Computed values

Crystal & Space group & Case & Method & Remark & Specific surface energy [J/m²] & experiment \\
\hline
(110) CuAu-type NiPt surface & - & 9.6 Å film & LDA & doubtful: it includes the strain energy of another functional's geometry & 2.65 & - \\
B3N2As & C2/m & (100) surface, 10.8 Å film & LDA & doubtful: it includes the strain energy of another functional's geometry & 0.43 & - \\
(11-20) Zn₃SSeTe surface & P3m1 & 8.2 Å film & PBEsol & doubtful: it includes the strain energy of another functional's geometry & 0.31 & - \\
MgGeN2 & P3m1 & (11-20) surface, 9.6 Å film & PET-MAD-S 1.6 (machine-learned potential) & - & 1.25 & - \\
(001) intermetallic Fe₂CoNi surface & Cmcm & 6.2 Å film & PBEsol & doubtful: it includes the strain energy of another functional's geometry & 2.36 & - \\
(11-20) CSi₃ surface & R3m & 5.0 Å film & PET-OMAD-S (machine-learned potential) & - & 1.18 & - \\
(100) SrAgSF surface & P4/nmm & 6.1 Å film & rev-vdW-DF2 & doubtful: it includes the strain energy of another functional's geometry & 0.96 & - \\
(111) cobalt surface & Fm-3m & 6.0 Å film & MEAM (force field) & - & 2.09 & Co (Fm-3m): mean surface energy = 2.282 J/m² (high temperature, near melting point) \\
tetragonal SiS2 & I-42d & (110) surface, 7.8 Å film & r2SCAN & - & 0.67 & - \\
(10-10) hexagonal PtSn surface & - & 10.7 Å film & PBEsol & - & 1.08 & - \\
(001) cadmium(II) oxide surface & Fm-3m & 14.1 Å film & LDA & - & 0.95 & CdO (Fm-3m): mean surface energy = 0.5 J/m² (rough surface enthalpy from heat of dissolution of powder, heat of solution calorimetry) \\
PdNiGe2 & Pmc21 & (010) surface, 18.0 Å film & PBEsol & - & 1.72 & - \\
(11-20) ordered Ga₀.₅Al₀.₅N surface & P3m1 & 6.3 Å film & SevenNet-l3i5 (machine-learned potential) & - & 1.88 & - \\
(100) NiZnAs₂Te₂ surface & Pmn2₁ & 8.7 Å film & LDA & - & 0.25 & - \\
(11-20) rhombohedral bismuth surface & R-3m & 4.6 Å film & LDA & doubtful: it includes the strain energy of another functional's geometry & 0.41 & Bi (phase not stated): mean surface energy = 0.5 J/m² (513 K) \\
IrNiGe2 & P21/m & (010) surface, 5.4 Å film & PET-OMat-S (machine-learned potential) & - & 1.43 & - \\